Calculated properties

## MgCdSe$_{2}$ (P$\bar{4}$m2, No. 115)
DFT (r2SCAN) results
density: 4.449 g/cm³
mean distance to the nearest neighbour: 2.594 Å
mean distance from Mg to its 4 nearest neighbours: 2.573 Å
mean distance from Cd to its 4 nearest neighbours: 2.656 Å

## TlVBr6 (C2/m)
DFT (r2SCAN) results
density: 4.538 g/cm³
mean distance to the nearest neighbour: 2.543 Å
lattice constant a: 10.31 Å
lattice constant b: 7.468 Å
lattice constant c: 8.225 Å
β of the conventional cell: 121.9 °

## Ba4SbI2Cl3 (Cm)
DFT (r2SCAN) results
density: 3.871 g/cm³
mean distance to the nearest neighbour: 3.247 Å
lattice constant a: 21.80 Å
lattice constant b: 4.899 Å
lattice constant c: 9.115 Å
β of the conventional cell: 114.6 °

## Ba$_{2}$SrSnO (P4/mmm, No. 123)
DFT (r2SCAN) results
density: 5.321 g/cm³
mean distance to the nearest neighbour: 2.895 Å
lattice constant a: 5.426 Å
lattice constant c: 5.267 Å
mean distance from Ba to its 2 nearest neighbours: 2.713 Å
mean distance from Sr to its 2 nearest neighbours: 2.633 Å

## CsKS (R$\bar{3}$m, No. 166)
DFT (r2SCAN) results
density: 2.850 g/cm³
mean distance to the nearest neighbour: 3.240 Å
lattice constant a: 5.461 Å
lattice constant c: 27.62 Å
mean distance from the S site to its 8 nearest neighbours: 3.383 Å

## Au$_{2}$CdSnSe$_{4}$ (I$\bar{4}$2m, No. 121)
DFT (r2SCAN) results
density: 7.066 g/cm³
mean distance to the nearest neighbour: 2.605 Å
lattice constant a: 6.053 Å
lattice constant c: 12.07 Å
mean distance from the Au site to its 4 nearest neighbours: 2.600 Å

## CsAlH$_{4}$ (F$\bar{4}$3m, No. 216)
DFT (r2SCAN) results
density: 2.128 g/cm³
mean distance to the nearest neighbour: 1.910 Å
lattice constant a: 7.998 Å
mean distance from the Al site to its 4 nearest neighbours: 1.625 Å

## InGa5N6 (P3m1)
DFT (r2SCAN) results
density: 6.291 g/cm³
mean distance to the nearest neighbour: 1.953 Å
lattice constant a: 3.235 Å
lattice constant c: 15.95 Å
mean distance from the N site to its 4 nearest neighbours: 1.987 Å

## Mg$_{2}$TiO$_{4}$ (Pbam, No. 55)
hybrid DFT (HSE06) results
density: 3.754 g/cm³
mean distance to the nearest neighbour: 1.978 Å
lattice constant a: 5.082 Å
lattice constant b: 9.515 Å
lattice constant c: 2.936 Å
shortest distance from Ti to another atom: 1.958 Å
measured: Mg2TiO4 (Fd-3m): density 3.52 g/cm³ (293 K)

## Mo$_{2}$WRh$_{5}$ (Amm2, No. 38)
DFT (r2SCAN) results
density: 12.95 g/cm³
mean distance to the nearest neighbour: 2.694 Å
lattice constant a: 4.373 Å
lattice constant b: 5.464 Å
lattice constant c: 9.556 Å
mean distance from Mo to its 12 nearest neighbours: 2.725 Å

## HfNbTi$_{2}$N$_{4}$ (I4/mmm, No. 139)
DFT (PBEsol) results
density: 8.600 g/cm³
mean distance to the nearest neighbour: 2.165 Å
lattice constant a: 4.343 Å
lattice constant c: 8.664 Å
mean distance from the Nb site to its 6 nearest neighbours: 2.171 Å

## La$_{2}$NbAsO$_{8}$ (I$\bar{4}$m2, No. 119)
hybrid DFT (HSE06) results
density: 5.049 g/cm³
mean distance to the nearest neighbour: 1.880 Å
lattice constant a: 7.502 Å
lattice constant c: 6.704 Å
mean distance from Nb to its 4 nearest neighbours: 1.834 Å
mean distance from As to its 4 nearest neighbours: 1.691 Å

## Pb$_{3}$SnTi$_{2}$O$_{9}$ (P4mm, No. 99)
hybrid DFT (HSE06) results
density: 7.824 g/cm³
mean distance to the nearest neighbour: 2.011 Å
lattice constant a: 3.832 Å
mean distance from the Sn site to its 5 nearest neighbours: 2.020 Å

## CuSO4 (I-4)
DFT (r2SCAN) results
density: 3.479 g/cm³
mean distance to the nearest neighbour: 1.558 Å
lattice constant a: 5.546 Å
lattice constant c: 4.953 Å
mean distance from the Cu site to its 4 nearest neighbours: 1.937 Å
measured: CuSO4 (chalcocyanite, Pnma): density 3.89 g/cm³ (calculated from the cell, X-ray cell)

## YZrF$_{6}$ (Fm$\bar{3}$m, No. 225), uniaxial strain ε = +1% along [110]
DFT (r2SCAN) results
density: 3.107 g/cm³
mean distance to the nearest neighbour: 2.109 Å
shortest distance from Zr to its first shell of neighbours: 2.097 Å
longest distance from Zr to its first shell of neighbours: 2.098 Å
mean transverse strain: -0.533 %

## RbGaBr2Cl (P-1)
DFT (r2SCAN) results
density: 3.287 g/cm³
mean distance to the nearest neighbour: 2.538 Å
lattice constant a: 7.304 Å
lattice constant b: 7.327 Å
lattice constant c: 8.346 Å
mean distance from Cl to its nearest neighbour: 2.247 Å

## ZrTiBSe (P$\bar{6}$m2, No. 187)
DFT (r2SCAN) results
density: 5.953 g/cm³
mean distance to the nearest neighbour: 2.431 Å
lattice constant a: 3.472 Å
lattice constant c: 12.23 Å
mean distance from the B site to its 6 nearest neighbours: 2.350 Å

## HfPd$_{2}$ (P6/mmm, No. 191)
DFT (r2SCAN) results
density: 12.81 g/cm³
mean distance to the nearest neighbour: 2.695 Å
lattice constant a: 4.529 Å
lattice constant c: 2.855 Å
mean distance from the Pd site to its 3 nearest neighbours: 2.615 Å

## BaSr$_{3}$Cl$_{4}$I$_{4}$ (I4mm, No. 107)
DFT (r2SCAN) results
density: 3.936 g/cm³
mean distance to the nearest neighbour: 3.233 Å
lattice constant a: 7.660 Å
lattice constant c: 15.09 Å
mean distance from the I site to its 10 nearest neighbours: 3.667 Å

## Ga7As5Sb2 (I-4m2)
DFT (r2SCAN) results
density: 5.373 g/cm³
mean distance to the nearest neighbour: 2.496 Å
lattice constant a: 4.108 Å
lattice constant c: 40.53 Å
mean distance from the Ga site to its 4 nearest neighbours: 2.514 Å

## Ti$_{3}$RuCN$_{3}$ (Pmm2, No. 25)
DFT (r2SCAN) results
density: 6.352 g/cm³
mean distance to the nearest neighbour: 2.066 Å
lattice constant a: 3.049 Å
lattice constant b: 4.233 Å
lattice constant c: 6.051 Å
mean distance from the Ru site to its 6 nearest neighbours: 2.182 Å

## Cu2AlInSe4 (I-4)
DFT (r2SCAN) results
density: 5.265 g/cm³
mean distance to the nearest neighbour: 2.439 Å
lattice constant a: 5.698 Å
lattice constant c: 11.36 Å
mean distance from In to its 4 nearest neighbours: 2.607 Å
mean distance from Al to its 4 nearest neighbours: 2.411 Å

## BaSr$_{3}$Ca$_{2}$S$_{6}$ (Cm, No. 8)
DFT (r2SCAN) results
density: 3.455 g/cm³
mean distance to the nearest neighbour: 2.952 Å
lattice constant a: 22.06 Å
lattice constant b: 4.233 Å
lattice constant c: 7.343 Å
β of the conventional cell: 109.4 °

## La$_{2}$FeNiO$_{6}$ (R$\bar{3}$, No. 148)
DFT (PBEsol) results
density: 7.276 g/cm³
mean distance to the nearest neighbour: 2.003 Å
lattice constant a: 5.448 Å
lattice constant c: 13.01 Å
mean distance from the Fe site to its 6 nearest neighbours: 1.890 Å